DFT results

At the HSE06 + one-dimensional multiphonon theory level, O(i) in HZO (space group Pc, #7) (spin magnetic moments of 1 and 0 μB in charge states +1 and 0, respectively) (remark: one charge is never the lowest (negative U); the carrier changes its orbital on the way; the host also self-traps holes; from an extrapolated curve; depends on where the coupling is taken; such values missed their lab check badly, and real capture can be far faster) shows a direct multiphonon hole capture cross-section at 300 K, charge state 0 of 2.6e-16 cm², a direct multiphonon hole capture cross-section at 150 K, charge state 0 of 3.6e-16 cm², a direct multiphonon hole capture cross-section at 450 K, charge state 0 of 2.1e-16 cm², a Cp (300 K, direct multiphonon capture, defect charge q = 0 before capture) of 1.9e-09 cm³/s and a local Arrhenius activation energy of the cross-section for capturing a hole at charge 0, near 300 K of -0.01 eV.